First-principles data

Task: estimate the DFT-LDA result for orthorhombic (oIII, Pca2_1) HfO2 with 1.56% of its oxygen sites left vacant without charge compensation ((111) film at 0% biaxial strain, Hf32O63 cell, uniform polarization reversal with the polar and spacer layers swapping roles) (remark: the same calculation in r2SCAN+rVV10 missed its lab check; another path to the same state is lower; real films switch at far lower fields).
Answer: intrinsic switching field from the maximum slope of the energy path, forward 19.3 MV/cm and E_c (intrinsic, max. path slope, backward) 17.2 MV/cm

Q: What does transition-state theory on rev-vdW-DF2 on r2SCAN+rVV10 geometries give for one N2 molecule in non-crystalline Al2SiO5 (remark: not checked against measurements; a learned potential made the glass; uncertain by an order of magnitude or more; a real film may be far more permeable; in some cells a lower path may be missing, or the top is approximate, as no saddle converged)?
A: The log10 of the permeability coefficient in mol/(m·s·Pa) at infinite dilution and 25 °C, median over 5 simulation cells is -69.0, the log10 of the permeability coefficient in mol/(m·s·Pa) at infinite dilution and 200 °C, median over 5 simulation cells is -49.2, the log10 of the permeability coefficient in mol/(m·s·Pa) at infinite dilution and 400 °C, median over 5 simulation cells is -39.2 and the log10 of the permeability coefficient in mol/(m·s·Pa) at infinite dilution and 900 °C, median over 5 simulation cells is -28.9.

Task: estimate the r²SCAN result for nitrogen substituting for oxygen in amorphous InGaZnO4 with a low density of 4.75 g/cm³ (at an O site originally bonded to Ga at 1.83 Å, Ga at 1.85 Å, Zn at 1.90 Å) (remark: a learned potential made the glass; not checked against measurements, and a related check on crystals missed; the RPA puts such levels lower in energy; one site in one model; includes a lasting rearrangement of the glass; in a larger cell the conduction band may take its electrons).
Answer: transition level (1+/1−) below E_c 0.68 eV

Task: estimate the r2SCAN+rVV10 result for the reaction Si-CH3 + H2 → Si-H + CH4 of one molecule with one Si-CH3 bond in methyl-terminated OSG (SiCOH) with Me/Si ≈ 0.33 (Si30C10O55H30 cell) (at one 1.83 Å bond picked for a low product, with the attacked Si bonded to 3 O and 1 C, and the leaving C to 3 H and 1 Si at angles of 110°, 111° and 112° to the bond) (remark: the glass is a bond-switching model).
Answer: zero-point correction ΔE_ZPE for the intact molecule adjacent to the bond before reaction (vs. isolated molecule and pristine glass) 0.12 eV and zero-point energy correction to the energy of reaction (from the gas-phase molecule and the empty glass, with the by-product released as free gas) 0.18 eV

Task: estimate the DD-RSH-CAM result for interstitial Ni in tetragonal BaTiO3 (space group P4mm) (remark: the perfect host is probably unstable at 0 K; not converged with the cell's size; a lower state may be missing; less sure for a partly filled d or f shell; a charge may not be stable; this method missed its lab check).
Answer: transition level (4+/3+) above E_v 0.06 eV and transition level (4+/3+) below E_c 4.28 eV

Q: What does HSE06-D3//r2SCAN+rVV10 give for H2Se on hydroxylated monoclinic ZrO2(-111) with 4.5 bridging OH per nm² (coverage 0.75 per nm², reacted: split into SeH (on Zr) and H (on O), 1 Se-H bond opened) (remark: not checked against measurements; other products may be lower)?
A: The reactive adsorption energy E_ads vs. gas-phase adsorbate (more negative = stronger binding) is -1.57 eV.

Q: What does ωB97M-V/SMD//B3LYP-D4 give for the aqueous cleavage of the Si-O bond of Si(CH3)(OH)2-OSiH3 (a cluster model of a low-k organosilicate) by HF with HCl (3 further explicit waters, etchant at 1 mol/L, its parts already together, associative path) (remark: this method missed its lab check)?
A: The ΔE‡_elec(gas) contribution to ΔG‡ (25 °C) is -40.2 kJ mol⁻¹, the continuum solvation term of the activation Gibbs energy ΔG‡ at 25 °C is 35.0 kJ mol⁻¹, the zero-point energy contribution to the Gibbs free energy of activation at 25 °C is 9.2 kJ mol⁻¹, the thermal enthalpy contribution to the Gibbs free energy of activation at 25 °C is 0.7 kJ mol⁻¹ and the entropic component of the activation free energy (−TΔS, 25 °C) is 53.3 kJ mol⁻¹.

Q: What does PBEsol on HSE06 geometries give for a C atom occupying an O lattice site in orthorhombic HfO2 (hafnium(IV) oxide) (space group Pca2_1, orthorhombic) (charge +3, spin 1/2, on the O site with 4 Hf at a mean 2.18 Å, about C1 symmetry, nucleus: Hf with 6 O at 2.02 to 2.32 Å and 1 C at 2.25 Å, 2.25 Å from the atom with the most spin) (remark: the electron may be partly the host's own; the isotropic part lacks core polarization)?
A: The ¹⁷⁷Hf Fermi contact hyperfine interaction is 46.1 MHz and the dipolar ¹⁷⁷Hf hyperfine coupling constant T (A∥ = a_iso + 2T) is 10.6 MHz.

Task: estimate the HSE06 on r2SCAN geometries result for an O atom (neighbours Ga at 1.82 Å (which has 4 O), Ga at 1.87 Å (5 O), Ga at 1.94 Å (5 O); 3.14 Å from the defect) at an O vacancy (charge +2; the missing O was bonded to 3 Ga; nearest metals Ga at 1.8 Å, Ga at 2.2 Å, Ga at 2.4 Å, Ga at 2.4 Å and Ga at 3.2 Å) in amorphous Ga2O3 (a-Ga2O3) (remark: such values missed their lab check; a learned potential made the glass; includes a lasting rearrangement of the glass; the sign means little, as η is near 1).
Answer: nuclear quadrupole coupling constant C_Q of ¹⁷O -3.69 MHz and asymmetry parameter of the nuclear quadrupole interaction 0.95

Task: estimate the HSE06//r2SCAN+rVV10 result for the removal of one surface atom as SiF4(g) on F/NH-terminated β-Si3N4(0001) surface (6.0 F and 6.0 NH per nm²) after replacement of 0.7 N atoms per nm² with 3 F each (1.50 nm² cell) (remark: not checked against measurements; a rebuilt layer, which a real surface needn't reach; an upper bound).
Answer: removal energy at the easiest site found, with any ligands taken from the surface 3.72 eV

Q: What does PBEsol on HSE06 geometries give for a Zn atom occupying a Si lattice site in 4H-carborundum (4H polytype, charge 0, spin 1, on the hexagonal site of Si, about Cs symmetry, nucleus: C with 4 Si at 1.89 to 1.90 Å, 2.95 Å from the atom with the most spin)?
A: The A_iso(¹³C) is 4.01 MHz, the dipolar part of the ¹³C hyperfine interaction, (A∥ − A_iso)/2 is 2.52 MHz and the spin-up minus spin-down electron count in the atom's Voronoi cell is 0.046 electrons.

Q: What does transition-state theory on CCSD(T)//PBE0-D3(BJ) give for the gas-phase reaction ZnH(SMe) → Zn + MeSH (remark: not checked against measurements)?
A: The decadic logarithm of k∞ in s⁻¹ at a temperature of 200 °C is -14.0, the decadic logarithm of k∞ in s⁻¹ at a temperature of 300 °C is -9.2 and the decadic logarithm of k∞ in s⁻¹ at a temperature of 400 °C is -5.8.